Simulation summary

TiIrO₄ (010) [Cmmm, no. 65], d_slab = 6.5 Å
functional: DFT (PBE)
mean nearest-neighbour distance: 1.915 Å
extent of the slab's atomic coordinates along the surface normal: 5.952 Å
shortest interatomic distance: 1.816 Å

HfNi₄As₂, (001) slab, film thickness ~8 Å, plane indexed on the ordered lattice, Co replacing the outermost Ni atoms
functional: DFT (PBE)
mean nearest-neighbour distance: 2.407 Å
vertical distance between the top and bottom atoms: 6.188 Å
first-neighbor distance from a substitutional site to the film's host atoms: 2.331 Å

In2GaAlN4 [Cm], (010) surface, 5.0 Å film
functional: DFT (PBE)
mean nearest-neighbour distance: 1.938 Å
extent of the slab's atomic coordinates along the surface normal: 3.700 Å
shortest interatomic distance: 1.823 Å

WMo (010) [Cmmm, no. 65], d_slab = 8.9 Å
functional: DFT (PBEsol)
mean nearest-neighbour distance: 2.655 Å
extent of the slab's atomic coordinates along the surface normal: 6.522 Å
shortest interatomic distance: 2.650 Å

rocksalt GeC (001), d_slab = 15.2 Å
functional: DFT (r2SCAN)
mean nearest-neighbour distance: 2.152 Å
extent of the slab's atomic coordinates along the surface normal: 12.99 Å
shortest interatomic distance: 2.127 Å

ZnSe, (110) film, about 10 Å thick, with S for the outermost Se
functional: DFT (PBEsol)
mean nearest-neighbour distance: 2.343 Å
vertical distance between the top and bottom atoms: 7.928 Å
first-neighbor distance from a substitutional site to the film's host atoms: 2.280 Å

Pt5NiSi3 [Amm2], (010) surface, 16.9 Å film
functional: DFT (PBEsol)
mean nearest-neighbour distance: 2.385 Å
extent of the slab's atomic coordinates along the surface normal: 15.23 Å
shortest interatomic distance: 2.286 Å

B1 HfN (001), d_slab = 6.8 Å
functional: DFT (PBE)
mean nearest-neighbour distance: 2.204 Å
extent of the slab's atomic coordinates along the surface normal: 4.724 Å
shortest interatomic distance: 2.134 Å

CoFe [P21/m], (010) surface, 16.0 Å film
functional: DFT (PBE)
mean nearest-neighbour distance: 2.413 Å
extent of the slab's atomic coordinates along the surface normal: 14.05 Å
shortest interatomic distance: 2.374 Å

WSSe [Pm, no. 6], ultrathin sheet, N = 2 layers
functional: PBE+D3(BJ)
mean nearest-neighbour distance: 2.452 Å
vertical distance between the top and bottom atoms: 9.640 Å
average interlayer spacing: 6.331 Å

Ti₂Al₂CN (010) [Imm2, no. 44], d_slab = 8.3 Å
functional: DFT (PBEsol)
mean nearest-neighbour distance: 2.017 Å
extent of the slab's atomic coordinates along the surface normal: 6.453 Å
shortest interatomic distance: 1.962 Å

Al5PAs4 [R3m], (11-20) surface, 6.0 Å film
functional: DFT (PBE)
mean nearest-neighbour distance: 2.432 Å
extent of the slab's atomic coordinates along the surface normal: 4.524 Å
shortest interatomic distance: 2.335 Å

Mn₃Sn (0001) [P6₃/mmc, no. 194], d_slab = 6.5 Å
functional: DFT (PBE)
mean nearest-neighbour distance: 2.701 Å
extent of the slab's atomic coordinates along the surface normal: 5.059 Å
shortest interatomic distance: 2.681 Å

ZrTiN2 [P-6m2], (11-20) surface, 4.6 Å film
functional: DFT (PBEsol)
mean nearest-neighbour distance: 2.008 Å
extent of the slab's atomic coordinates along the surface normal: 3.023 Å
shortest interatomic distance: 1.924 Å

MgZn3O4 [P3m1], (11-20) surface, 6.5 Å film
functional: DFT (PBEsol)
mean nearest-neighbour distance: 1.904 Å
extent of the slab's atomic coordinates along the surface normal: 4.949 Å
shortest interatomic distance: 1.855 Å

Ag₂GeS₃ (010) [Cmc2₁, no. 36], d_slab = 7.0 Å
functional: DFT (PBE)
mean nearest-neighbour distance: 2.297 Å
extent of the slab's atomic coordinates along the surface normal: 4.550 Å
shortest interatomic distance: 2.138 Å